Simulation summary

r2SCAN+U predicts that MnPtF6 (space group R-3) has a vibrational free energy (50 K) of 53 meV/atom, a vibrational free energy (100 K) of 51 meV/atom, a vibrational free energy (200 K) of 38 meV/atom, a vibrational free energy (298 K) of 16 meV/atom, a vibrational free energy (600 K) of -89 meV/atom and a vibrational free energy (1000 K) of -284 meV/atom.
DFT-r2SCAN gives TcBe22 (space group Fd-3m) (remark: without LO-TO splitting) a highest zone-center phonon frequency of 919 cm⁻¹.
DFT-r2SCAN gives BeSnP2 (space group I-42d) a Frohlich mass (hole) of 0.38 m_e and a Frohlich mass (electron) of 0.42 m_e.
r2SCAN+rVV10 gives ordered In0.5Ga0.5Sb (space group I-42d) a compliances at 0 K (S11 + S12) of 13.3 1/TPa, a compliances at 0 K (S13) of -6.67 1/TPa and a compliances at 0 K (S33) of 20.3 1/TPa.
PBEsol with spin–orbit coupling gives Pt7Cu (space group Fm-3m) an electron phonon coupling lambda of 0.39, a three lowest branches share of lambda of 22 %, a superconducting temperature of 0.19 K, a superconducting temperature anisotropic of 0.25 K, a superconducting temperature by McMillan's formula of 0.22 K and a superconducting temperature by Allen and Dynes formula of 0.22 K.
r2SCAN+rVV10 predicts that BaCaZnP2 (space group Cmc2_1) (at 600 K) has a lattice thermal conductivity within one 100 nm grain (a) of 1.8 W/(m K), a lattice thermal conductivity within one 100 nm grain (b) of 0.63 W/(m K) and a lattice thermal conductivity within one 100 nm grain (c) of 0.86 W/(m K).
HSE06 with spin–orbit coupling predicts that conduction electrons in β-sodium trioxovanadate(V) (space group Pnma) (remark: The electrons are so heavy that they may hop rather than move in bands, which the calculation assumes) has a Seebeck coefficient at 900 K (doping 1e+18 per cm³) of -871 μV/K, a Seebeck coefficient at 900 K (doping 1e+19 per cm³) of -673 μV/K, a Seebeck coefficient at 900 K (doping 1e+20 per cm³) of -475 μV/K and a Seebeck coefficient at 900 K (doping 1e+21 per cm³) of -275 μV/K.
r2SCAN+U gives chromium metaphosphate (CrP3O9) (space group C2/c) (remark: has imaginary modes) a most imaginary phonon frequency of -82 cm-1 and a highest phonon frequency of 1338 cm-1.
DFT-r2SCAN predicts that LaPtSbO6 (space group P312) (at 300 K) has a lattice thermal conductivity of 8.8 W/(m K), an isotopically pure lattice thermal conductivity of 8.8 W/(m K), a lattice thermal conductivity in 100 nm grains of 5.8 W/(m K), a lattice thermal diffusivity of 3.9 mm²/s, an isochoric heat capacity of 2.24 MJ/(m³ K) and a heat capacity weighted anharmonic linewidth percent of frequency of 0.85.
r2SCAN+rVV10 gives HfZr3S8 (space group R-3m) a mean phonon frequency (Hf) of 108 cm-1, a mean phonon frequency (Zr) of 154 cm-1 and a mean phonon frequency (S) of 253 cm-1.
DFT-r2SCAN gives KV5Se8 (space group Cm) (at 600 K) a frequency below which heat is carried in 100 nm grains (50%) of 43 cm-1 and a frequency below which heat is carried in 100 nm grains (90%) of 112 cm-1.
DFT-r2SCAN gives ordered Mg0.125Zn0.875Se (space group F-43m) (remark: without LO-TO splitting) a highest zone-center phonon frequency of 311 cm⁻¹.